r2SCAN predicts that Ni2In on β-Ga2O3(100) has an interfacial energy of 0.97 J m⁻².

HSE06 gives palladium substitution for tungsten at the WSi$_{2}$(110)/Si(111) interface (1.95×10¹⁴ per cm²) (remark: another sort of site lies lower; an idealized interface; the same calculation in r2SCAN failed its lab check) a Φ$_{Bn}$ of 0.43 eV and a φ$_{B}$,p of 0.73 eV.

r²SCAN+rVV10 gives Cmcm VB(010) on Pm-3m RuAl(100) a work per unit area to separate the interface into two free surfaces of 8.95 J m⁻², a shortest interatomic distance across the interface of 2.27 Å and a work function difference (VB minus RuAl) of -0.25 eV.

r2SCAN gives Sb in place of Si at the interface of SiO2 on Si(001), rough model (1.69×10¹⁴ per cm²) (remark: an idealized interface; this method failed its lab check) a segregation energy relative to bulk silicon of -0.08 eV.

r²SCAN+rVV10 gives the Ru (0001)/diamond-structured C (110) interface an interfacial distance of 1.89 Å.

r²SCAN+rVV10 gives the Ir (111)/Ta-ended Ta$_{2}$N (0001) interface (remark: this method failed its lab check) a reversible work per unit area to separate the interface into two free surfaces of 6.79 J m⁻², a W$_{adh}$ (upper limit 2 × metal surface energy) of 5.81 J m⁻² and an equilibrium contact angle of 0 deg.

HSE06+SOC predicts that GaAs/Al0.0625Ga0.9375P0.625Sb0.375 on GaAs(001) has an E$_{c}$(Al$_{0.0625}$Ga$_{0.9375}$P$_{0.625}$Sb$_{0.375}$) - E$_{c}$(GaAs) of 0.356 eV, an E$_{v}$(GaAs) - E$_{v}$(Al$_{0.0625}$Ga$_{0.9375}$P$_{0.625}$Sb$_{0.375}$) of -0.251 eV, a calculated band gap of GaAs of 1.304 eV and a calculated band gap of Al$_{0.0625}$Ga$_{0.9375}$P$_{0.625}$Sb$_{0.375}$ of 1.409 eV.

r²SCAN+rVV10 predicts that an Ia$\bar{3}$ Lu$_{2}$O$_{3}$ (100)/F$\bar{4}$3m GaN (100) stack has a work per unit area to separate the interface into two free surfaces of 2.95 J m⁻², a shortest interatomic distance across the interface of 1.85 Å and a potential step due to the interface dipole of -0.79 eV.